Calculated properties

A chlorine atom occupying a sulfur lattice site (next to 1 Mg and 3 Zn) in MgZn2S2Se (space group Cm, #8) (1-in-12 replacement) was studied in r2SCAN meta-GGA, where its calculated widest band gap in the vicinity of the Fermi level equals 2.614 eV and its calculated energy gap between occupied and unoccupied states equals 0.000 eV.
La2SnPbO2 (space group P4mm, #99) was studied in DFT (PBEsol) (remark: doubtful), where its DOS near EF (about ±0.4 eV) equals 0.268 states/eV per atom.